Calculated properties

compound  symmetry  case  functional  remark  result  expt.
F-43m AgI(100) on Cmce Ba5Sb4(100)  -  -  r²SCAN+rVV10 with HSE06 band edges  -  valence band offset E_v(AgI) − E_v(Ba5Sb4) -0.674 eV; conduction band offset E_c(AgI) − E_c(Ba5Sb4) 0.888 eV  -
3C-Ag(100)/monoclinic Al2O3(100) interface  -  -  r²SCAN+rVV10  this method failed a lab check: work of separation  work per unit area to separate the interface into two free surfaces 0.627 J m⁻²  -
PbTiO3/CaHfO3 interface on a (001) LaAl0.25Sc0.75O3 substrate  -  -  a dielectric-dependent hybrid with spin–orbit coupling  -  valence band offset E_v(PbTiO3) − E_v(CaHfO3) 1.48 eV; computed band gap of PbTiO3 2.37 eV; computed band gap of CaHfO3 6.70 eV  -
InAs/In0.375Al0.625As0.875Sb0.125 interface on a (001) InAs substrate  -  -  HSE06 with spin–orbit coupling  -  conduction band offset E_c(In0.375Al0.625As0.875Sb0.125) − E_c(InAs) 0.748 eV; valence band offset E_v(InAs) − E_v(In0.375Al0.625As0.875Sb0.125) -0.0149 eV; computed band gap of InAs 0.300 eV; computed band gap of In0.375Al0.625As0.875Sb0.125 1.03 eV  -
P63/mmc MoSe2(0001) on F-43m BeS(110), fit 2  -  -  r²SCAN+rVV10 with HSE06 band edges  -  valence band offset E_v(MoSe2) − E_v(BeS) 1.70 eV; conduction band offset E_c(MoSe2) − E_c(BeS) -0.978 eV  -
1L TiS3 contacted by TiN(100)  -  -  r²SCAN+rVV10  -  work of adhesion W_adh for rigid separation 1.06 J m⁻²; out-of-plane spacing between the 2D layer and the electrode 2.82 Å; contact work function 2.89 eV; vacuum-level shift ΔE_vac upon sheet adsorption 1.96 eV  -
Ga2Ti7O6  C2/m  -  r2SCAN  -  atomic volume 12 Å³/atom  -
Ir3Al on amorphous ZrO2  -  -  r²SCAN with HSE06 band edges  a learned potential made the glass; doubtful  p-SBH 3.38 eV  -
rutile-type IrO2(110)/B1 MgO(100) interface  -  -  r²SCAN+rVV10  -  closest atomic contact across the interface 2.04 Å; interface dipole barrier 1.92 eV  -
NaCl-type hafnium(IV) carbide  -  -  r²SCAN+rVV10  -  ΔE_f -1.1 eV per atom  formation enthalpy = -230.3 kJ/mol (B1, 298 K)
Ba3ReN4F  Pnma  NM calculation  r²SCAN+rVV10  -  D_calc 6.58 g cm⁻³; cohesive energy of the solid 5.44 eV per atom  -
face-centered cubic Ac(111)/cubic BAs(111)B interface  -  -  r²SCAN+rVV10  this method failed a lab check: work of separation  work per unit area to separate the interface into two free surfaces 2.61 J m⁻²  -